Simulation summary

InMe3 adsorbed on bare ZrN(100), coverage 0.73 per nm², intact; rev-vdW-DF2 (remark: the same calculation in r2SCAN+rVV10 missed its lab check; at best metastable, as a reacted form is lower in r2SCAN+rVV10); Ead (negative values indicate attraction to the surface) -1.51 eV
amorphous multicomponent oxide with In, Ga and Zn cations in a mole ratio of 1:4:1, Ga atom (neighbours O at 1.83, 1.89 and 1.91 Å; H at 1.55 Å; nearest metal Zn at 3.12 Å; 1.55 Å from the defect) at an O vacancy with one H 2.5 Å away (charge +1; as H on metal; the missing O was bonded to 3 Ga; the metals nearest to the vacant site are Ga at 1.8 Å, Ga at 2.2 Å, Ga at 2.3 Å, Zn at 2.8 Å and Ga at 3.1 Å); r2SCAN ΔSCF (remark: not checked against measurements; a learned potential made the glass; without the cell's charged background, about 0.2 eV higher per unit of positive charge); EB(Ga 2p) − ⟨EB(Ga 2p, defect-free film)⟩ -0.27 eV
amorphous multicomponent oxide with In, Ga and Zn cations in a mole ratio of 3:1:1, O atom (bonded to 4 In at 2.12 to 2.32 Å), defect-free, quenched sample 6; r2SCAN (remark: such values missed their lab check; a learned potential made the glass); oxygen-17 quadrupolar coupling C_Q -3.12 MHz; quadrupolar asymmetry 0.48
gaseous GaF(NH2), name: amidofluorogallium; binary-encounter-Bethe (BEB) theory on G0W0 levels//ωB97X-D3(BJ) (remark: not checked against measurements); electron collisional ionisation rate coefficient in a Maxwellian plasma with kT_e = 2 eV 1.8e-16 m³/s; electron collisional ionisation rate coefficient in a Maxwellian plasma with kT_e = 3 eV 1.4e-15 m³/s; electron collisional ionisation rate coefficient in a Maxwellian plasma with kT_e = 5 eV 8.7e-15 m³/s; electron collisional ionisation rate coefficient in a Maxwellian plasma with kT_e = 10 eV 4.5e-14 m³/s
β-Si3N4(0001) with respective NH2 and NH surface densities of 6.0 and 6.0 nm⁻², reaction Si-N-H* + AlMe3 → Si-N-AlMe2* + CH4 (next cycle's ligand exchange; following N-H* + SiCl4 → N-SiCl3* + HCl and then N-SiCl3* + NH3 → N-SiCl2(NH2)* + HCl and then N-SiCl2(NH2)* + NH3 → N-SiCl(NH2)2* + HCl and then N-SiCl(NH2)2* + NH3 → N-Si(NH2)3* + HCl; the grafted Si is bonded to one NH of the surface), 1.50 nm² cell; transition-state theory on r2SCAN+rVV10 (remark: this method missed its lab check on barriers); log10 of the reaction rate per free site (s⁻¹) from the gas phase at 1 Torr and 400 °C 2.4; log10(k/s⁻¹) from the adsorbed state at 100 °C -3.2; log10(k/s⁻¹) from the adsorbed state at 200 °C 0.0; log10(k/s⁻¹) from the adsorbed state at 300 °C 2.0; log10(k/s⁻¹) from the adsorbed state at 400 °C 3.5
OH-terminated amorphous SiO2 (4.1 OH nm⁻²), band of the umbrella of CH3 bonded to O (3 modes per cell) at the reacting site after the step O-H* + Si(nPr)(OMe)3 → O-Si(OMe)3* + C3H8, 1.5 nm² cell; r2SCAN+rVV10 (remark: such values missed their lab check in r2SCAN+rVV10; one small patch, and a learned potential made the glass; the product may have lower forms); ν̃_harm of the band's lowest-wavenumber component 1469 cm-1; highest harmonic frequency in the band 1474 cm-1
MoCl5 on B-precovered Mo(321) (16.2 B/nm²), 1.11 nm² cell; rev-vdW-DF2 (remark: it may split as it lands; the search may have missed a lower arrangement of the layer); q_ads (Bader) -1.25 e; change in surface work function after adsorption 0.73 eV; ω_max of the adsorbate (harmonic) 342 cm-1
the reaction RuHCl(CO)3* + H* → RuCl(CO)3* + H2* on Al/Ru-terminated RuAl(110); harmonic transition-state theory on RPBE//rev-vdW-DF2 (remark: only an estimate, as no saddle converged); log10 of the site-normalized forward rate constant in s⁻¹ at unit coverages, 200 °C 4.0; log10 of the site-normalized forward rate constant in s⁻¹ at unit coverages, 300 °C 5.9; log10 of the site-normalized forward rate constant in s⁻¹ at unit coverages, 400 °C 7.2; log10(k_rev/s⁻¹) at 300 °C, per site at unit coverages 4.4
Si diffusion along the Σ5 (210)[001] symmetric tilt grain boundary in fcc Al; r2SCAN (remark: this method missed its lab check); energy of substitutional Si above the most favourable Si configuration there 0.00 eV; relative energy of the substitutional Si–vacancy pair on Al sites, referenced to the most stable Si state there 0.42 eV; energy difference between the Si interstitial or interstitialcy and the most stable state of Si there 0.03 eV
wurtzite-structure Al0.67Sc0.33N containing 8.33 at.% calcium and 8.33 at.% titanium relative to total cations, stress-free, one quasi-random Al24Sc16Ti4Ca4N48 cell; r2SCAN+rVV10; piezoelectrically stiffened longitudinal sound velocity along the c axis 8.08 km/s
H-saturated Si(111) (one H per top Si) after 5.2 nm⁻² of exchange, Cl replacing H, one impact of a neutral 25 eV Ar atom, incident along the normal, aimed at a point 0.1 Å from the highest Si atom, on a line that passes 0.10 Å from H 1.5 Å above the top and 0.10 Å from Si at the top, slab at 0 K; r2SCAN+rVV10 on r2SCAN geometries (remark: not checked against measurements; one trajectory, not a mean); reaction energy for initial slab + free projectile → relaxed slab + outgoing species at rest 9.19 eV
wurtzite AlN, As_Al center, charge +1, spin 1/2, about Cs symmetry, nucleus: Al with 4 N at 1.88 to 1.90 Å, 8.01 Å from the atom with the most spin, mean of 2 alike; DD-PBE0 on HSE06 geometries (remark: this charge is never the stable one; rough, as it's sensitive to the k-mesh; the isotropic part lacks core polarization); a_iso(²⁷Al) 5.83 MHz; ²⁷Al anisotropic hyperfine constant b (A∥ = a + 2b) 0.28 MHz
decomposition of surface-bound CHCCCHCCHO to surface-bound CHCCCHCCO and hydrogen adatom on Ir(100); harmonic transition-state theory on RPBE//rev-vdW-DF2; log10 of the rate constant of the forward reaction in s⁻¹ at 200 °C 11.0; log10 of the rate constant of the forward reaction in s⁻¹ at 300 °C 11.5; log10 of the rate constant of the forward reaction in s⁻¹ at 400 °C 11.8; log10(k_rev/s⁻¹) at 300 °C, per site at unit coverages 6.5
bare hexagonal La2O3(0001) surface, O atom (bonded to Ru, and to La of the surface; one of 3 alike) of intact adsorbed RuO4, coverage 0.83 per nm²; r2SCAN on r2SCAN+rVV10 geometries (remark: a little less sure, as it converged slowly); atoms-in-molecules (AIM) charge on O with the core vacancy present and its charge counted -0.53 e; change in adsorbate Bader electron population from the ground state to the core-hole state (overestimates electron transfer) 0.59
dissociation of adsorbed HCOOH into adsorbed COOH and H on the Ru(0001) surface precovered with 1.9 MeCp ligands per nm², 1.59 nm² cell; rev-vdW-DF2 (remark: this method missed its lab check on clean surfaces' barriers; any barrier to entering the layer is left out); ETS − E(gas-phase reactant) -0.59 eV
α-Bi2Se3, Y_Bi center, with the pure elements as reservoirs; HSE06 (remark: a hybrid suits this metal reservoir poorly; not checked against measurements); energy of defect formation with the Fermi level at the gap centre -4.34 eV; stable charge state q at midgap EF 0.00 e; defect formation energy at the valence band maximum (q = 0) -4.34 eV
zincblende ZnS(110) surface with one H2S adsorbed per surface Zn atom and 1/3 of the molecules dissociated to SH + H, band of the scissor of SH2 bonded to Zn (the lower in wavenumber of 2 such; one mode per cell) at the reacting site after the step S-H* + SiMe3(NMe2) → S-SiMe3* + HNMe2, 1.2 nm² cell; PBEsol (remark: not checked against measurements; the product may have lower forms; rough, from few k-points); sum of the two in-plane components of the infrared intensity per cell 4100 km/mol
CH3N(CH2)CHC(CH2)O* dissociation to CH3N(CH)CHC(CH2)O* and H* on NiSi(010) with mixed Ni/Si termination (indexed with b < a < c); optB88-vdW//rev-vdW-DF2 (remark: the same calculation in rev-vdW-DF2 missed its lab check); barrier height from the adsorbed reactant to the transition state 1.37 eV
reaction TiCpCl3* → Ti(cyclo[CCHCHCHCH])Cl3* + H* on Si-terminated C54-TiSi2(111) precovered with 3.3 (Cp) per nm², 1.82 nm² cell; RPBE//rev-vdW-DF2 (remark: a lower path may have been missed; the reactant is unbound in this method, so this means little); barrier height from the adsorbed reactant to the transition state 2.57 eV
shorted FeCAP made of (001)-oriented Pca21 HfO2 and W(110) electrodes, 8 cation planes thick, bcc W strained to fit the film, abrupt single-domain model, polarization counted from cubic fluorite, with 1/2 O removed and 1/2 N added for each outermost cation at its top interface, polarized away from the top interface; r2SCAN+rVV10 (remark: not checked against measurements); E⊥ in the film (normal to the film plane, negative if opposing P) 3.2 MV/cm
Fe6/Ag(111), unreacted with the surface; RPBE (remark: the same calculation in r2SCAN+rVV10 missed its lab check); flat-lying to heaped or upright conversion energy -0.71 eV
amorphous In-Ga-Zn oxide (In:Ga:Zn = 10:1:1), O atom (bonded to 4 In at 2.03 to 2.50 Å), defect-free, quenched sample 6; HSE06 on r2SCAN geometries (remark: such values missed their lab check; a learned potential made the glass); oxygen-17 quadrupolar coupling C_Q -3.12 MHz
α-quartz GeO2, Al_Ge-P_Ge pair, charge 0, atom: P with 4 O at 1.50 to 1.56 Å, part of the defect; PBEsol ΔSCF on r2SCAN geometries (remark: such values missed their lab check, which had only other elements); P 2p BE shift referenced to the phosphorus-on-germanium defect with charge +1 -0.85 eV
Si vacancy near the interface of HfO2/SiO2 on Si (001), 4.4 Å into the Si from interface 1, the upper (001) face of Si against SiO2, at a site bonded to 4 Si; HISS (remark: one site in one model; a nearby site is lower; a lower state of another sort isn't counted; a broken-symmetry spin state; the same calculation in HSE06 missed its lab check); effective correlation energy U_eff at charge state 0 0.77 eV
hydroxylated wurtzite ZnO(0001) (5.6 bridging OH/nm²), surface Zn atom (bonded to 4 O; 1.3 Å below the adsorbate-free surface's top heavy atom) beside the adsorbed product of the step O-H* + GaCl3 → O-GaCl2* + HCl, coverage 0.92 per nm²; r2SCAN ΔSCF on r2SCAN+rVV10 geometries (remark: its lab check passed, but had no case like this; the slab has an unscreened polarization field; the slab's own field lowers the top's lines by roughly 0.2 eV against the substrate's; its calibration, in a metal, may not carry over; the product may have lower forms); Zn 2p3/2 core-level binding energy (CLBE, from the surface's pre-adsorption vacuum level, aligned to one measured peak) 1024.76 eV
splitting of the Ge–N bond of GeF3-NH2 (a molecular model of the oxidised surface of germanium nitride) on reaction with HF in water, 3 further explicit waters, etchant at 1 mol/L, associative path; r2SCAN-D4/SMD//B3LYP-D4 (remark: this method missed its lab check; the change with temperature is unreliable); log10 of the Eyring rate constant per bond (s⁻¹) at 80 °C and 1 M etchant -0.4
Ni2Al3 (space group P-3m1), I_i diffusion, at rest I takes a site of Al and pushes that atom out, in the slowest direction, within the (001) plane; r2SCAN + harmonic transition-state theory (remark: not checked against measurements; the lowest interstitial has a host atom off its site, which may take a high barrier to reach; in the undisturbed crystal it would dissolve less, bind to vacancies much more strongly and perhaps move faster; one saddle of the network is mostly a move of host atoms, with an assumed prefactor; most of the impurity would be trapped at vacancies, so a measured diffusivity would be lower; reaching this path from the most stable site may cost more); log10 of the diffusion coefficient in m²/s at 100 °C -28.2; log10 of the diffusion coefficient in m²/s at 400 °C -18.8; log10 of the diffusion coefficient in m²/s at 800 °C -14.4; Arrhenius activation energy Ea of diffusion at 400 °C 1.56 eV; log₁₀[D₀/(m² s⁻¹)] at 400 °C -7.1
gaseous TeCl(OEt), name: chloro(ethoxo)tellurium; binary-encounter-Bethe (BEB) theory on Hartree-Fock orbitals with an ωB97M-V threshold (remark: this method missed its lab check); maximum total EI cross section 14.3 Å²
amorphous multicomponent oxide with In, Ga and Zn cations in a mole ratio of 2:3:1, Ga atom (bonded to 4 O at 1.84 to 1.90 Å), defect-free, quenched sample 4; HSE06 on r2SCAN geometries (remark: such values missed their lab check; a learned potential made the glass); ⁷¹Ga C_Q 12.6 MHz
vapor-phase oxidative addition (OA) step RhH(PF3)3 + HCl → RhH2Cl(PF3)3; transition-state theory with Eckart tunneling on r2SCAN-D4//ωB97X-D3(BJ) (remark: the same calculation in ωB97M-V missed its lab check on rates; may be far slower at low pressure); log₁₀ of the rate coefficient in cm³ molecule⁻¹ s⁻¹ at 100 °C in the high-pressure limit -13.5; log₁₀ of the rate coefficient in cm³ molecule⁻¹ s⁻¹ at 200 °C in the high-pressure limit -13.5; log₁₀ of the rate coefficient in cm³ molecule⁻¹ s⁻¹ at 300 °C in the high-pressure limit -13.4; log₁₀ of the rate coefficient in cm³ molecule⁻¹ s⁻¹ at 400 °C in the high-pressure limit -13.4
ordered Hf0.5Zr0.5O2 (space group Cmmm), Y_Hf center; HSE06 (remark: a lower state may be missing; the host's gap may be too narrow; not checked against measurements); (+1/-1) charge transition level above the VBM 0.42 eV; (+1/-1) charge transition level below the CBM 4.94 eV
the reaction Si3H8* → SiH3SiH2* + SiH3* on Si-terminated CoSi2(111) precovered with 9.0 Cl per nm², 1.12 nm² cell; optB88-vdW//rev-vdW-DF2 (remark: the same calculation in rev-vdW-DF2 missed its lab check on clean surfaces' barriers; the surface itself rearranges; may include a further rebuilding of the surface; only an estimate, as no saddle converged); barrier height from the adsorbed reactant to the transition state 2.70 eV; ETS − E(gas-phase reactant) 2.18 eV